Calculated properties

Calculations on Bi on Mg's site in MgZn7O8 (P3m1) with the study of a defect (r2SCAN, against HSE06's band edges) yield a mid-gap defect formation energy in the most favourable chemical-potential limit of 0.27 eV.
With r2SCAN meta-GGA, we obtain for the (213) surface of β-Ag3VO4 (remark: perhaps lowered by a distortion) a surface formation energy of 0.41 J/m2.
With r2SCAN+rVV10, we obtain for Se1 Si8 Te7 (No. 160) a total magnetic moment per atom of 0.00 μB per atom.
Calculations on Ag2 Ga1 In1 S4 (No. 82) with HSE06+D3 yield a formation enthalpy of -0.58 eV per atom.
Calculations on Hf1 O24 Sr8 Zr7 (No. 2) with r2SCAN0 yield a formation enthalpy of -3.65 eV per atom.
Calculations on a neutral sulfur vacancy defect in As1 Co1 S1 (No. 198) with r2SCAN meta-GGA yield a total magnetic moment change ΔM upon vacancy formation of 0.00 μB.
With r2SCAN meta-GGA, we obtain for the (31-2) surface of C4 Hf2 Ti3 (No. 12) (slab: large) a r²SCAN adsorption energy of F of -2.36 eV.
With HSE06 hybrid DFT, we obtain for Ba1 C1 Cl1 N1 S1 (No. 11) a formation enthalpy of -1.19 eV per atom.
With r2SCAN meta-GGA, we obtain for Ge4 Hf4 Ni1 (No. 12) (elements: metals) an energy cost of the most favourable interchange of two atoms of different species of 1.46 eV.
With r2SCAN+rVV10, we obtain for SrMg6Zn3 (C2/m) a modulus of elasticity in shear of 30 GPa and an elastic modulus of 74 GPa.
Calculations on Cd1 O3 Sr2 (No. 15) with r2SCAN meta-GGA yield a calculated density of 5.47 g/cm³, a decomposition energy ΔE_d (compound minus competing phases) of 110 meV atom⁻¹ and an E_coh of 4.49 eV per atom.
With r2SCAN+rVV10, we obtain for Cl8 Mg3 Tl2 (No. 166) a V/N of 26.7 A^3/atom.